DFT results

ordered Cd<sub>0.75</sub>Zn<sub>0.25</sub>Te [P-43m, cubic] was studied in r2SCAN + SOC, where its relaxation-time-normalized electrical conductivity of the undoped crystal at 600 K equals 0.00011 ×10¹⁸ per Ω m s and its relaxation-time-normalized electrical conductivity of the undoped crystal at 900 K equals 0.0063 ×10¹⁸ per Ω m s. ZrRhP [Pnma, orthorhombic] was studied in HSE06 + SOC, where its intrinsic σ/τ along the a axis at 300 K equals 16 ×10¹⁸ per Ω m s, its intrinsic σ/τ along the a axis at 600 K equals 20 ×10¹⁸ per Ω m s, its intrinsic σ/τ along the a axis at 900 K equals 27 ×10¹⁸ per Ω m s, its conductivity-to-relaxation-time ratio (undoped, b direction, 300 K) equals 15 ×10¹⁸ per Ω m s, its conductivity-to-relaxation-time ratio (undoped, b direction, 600 K) equals 21 ×10¹⁸ per Ω m s and its conductivity-to-relaxation-time ratio (undoped, b direction, 900 K) equals 31 ×10¹⁸ per Ω m s.